Computed values

formula	space group	functional	remark	result
PuCoSb	F-43m	DFT-r2SCAN	-	electron effective mass m_n* (density of states) 23 m₀; effective density of states for electrons at T = 300 K 2.8e+21 cm⁻³; energy offset of the next same-spin conduction band 0.00 eV; energy separation to the opposite-spin conduction band minimum 0.29 eV; hole eff. mass 0.39 m₀; hole DOS mass m_dh 0.72 m₀
Ca2MgAu	P4/mmm	DFT-r2SCAN	-	Ca–Au nearest-neighbor distance 3.11 angstrom; Ca–Mg nearest-neighbor distance 3.48 angstrom
HfGeS4	Cmc21	r²SCAN+rVV10	-	C11 141 GPa; C12 16.0 GPa; C13 16.3 GPa; C22 31.9 GPa; C23 17.4 GPa; C33 77.5 GPa
Ag2Au2Ga3	C2/m	DFT-r2SCAN	-	interband contribution to ε_2 at 3 eV 12; interband contribution to ε_2 at 5 eV 4.1
Cs2RuCl4F2	I4/mmm	r²SCAN+rVV10	-	electron occupation of the 5p subshell per cesium atom 6.0; barycentre of the filled part of the Cs 5p band referenced to the valence band edge E_v -6.93 eV; electron occupation of the 4d subshell per ruthenium atom 6.0; barycentre of the filled part of the Ru 4d band referenced to the valence band edge E_v -3.50 eV; electron occupation of the 3p subshell per chlorine atom 5.5; barycentre of the filled part of the Cl 3p band referenced to the valence band edge E_v -2.50 eV
Sc5Al3	C2/m	DFT-r2SCAN	-	saturation magnetization 0.019 T; degree of spin polarisation at the Fermi energy 3 %
Sr2Ni2As2N	C2/m	DFT-r2SCAN	metallic, and in good metals electrons carry most of the heat	bulk-to-shear modulus ratio 1.95; P-wave velocity V_P 4.52 km/s; transverse wave speed c_T 2.49 km/s; mean sound speed 2.78 km/s; Debye temperature θ_D 311 K; minimum phonon thermal conductivity 0.75 W/(m K)
Zr4InSn	P4/mcc	DFT-r2SCAN	-	D(E_F) 0.72 per eV per atom
HfH2Po	R3m	DFT-r2SCAN	-	m_e* 0.32 m₀
ilmenite-type TiSnO3	-	r²SCAN+rVV10	-	energy separation between the two highest valence bands 2.44 eV
TiFe2Al5	I4/mmm	DFT-r2SCAN	-	unscreened plasma frequency 3.25 eV; v_F,rms 3.46 ×10⁵ m/s; interconnect figure of merit ρλ 20.0 ×10⁻¹⁶ Ω m²; lowest free-carrier plasma energy 2.28 eV; maximum plasma frequency 3.64 eV; resistivity × MFP along the best axis 16.6 ×10⁻¹⁶ Ω m²
δ-YPS	Pnma	DFT-HSE06	-	calculated electronic band gap 7.02 eV
BaIn4Sn2	Cmmm	DFT-r2SCAN	-	C11 34.0 GPa; C12 35.7 GPa; C13 42.6 GPa; C22 57.6 GPa; C23 29.9 GPa; C33 36.9 GPa
VAgZn2	P4/mmm	DFT-r2SCAN	-	ρλ product along the least favorable axis 44.7 ×10⁻¹⁶ Ω m²
La3Pd2AgIn3	P-62m	DFT-r2SCAN	-	principal EFG component V_zz at the La site -5.12 ×10²¹ V/m²; La-site field-gradient asymmetry parameter 0.23; La quadrupolar coupling magnitude 25.5 MHz; highest NQR transition frequency for La 5.44 MHz; principal EFG component V_zz at the Pd site 16.9 ×10²¹ V/m²; Pd-site field-gradient asymmetry parameter 0.00
Mg12ZnIn3	P4/mmm	DFT-r2SCAN	-	spectral width of the indefinite-permittivity range 0.00 eV; mean ε2 over 800–2500 nm (interband only, no Drude term) 50